Within DFT (PBEsol), the As$_\text{S}$ defect (4-fold site) in a sheet of BiFS$_{2}$Sr (25% As substitution) (remark: doubtful) is found to have a WF of 5.29 eV.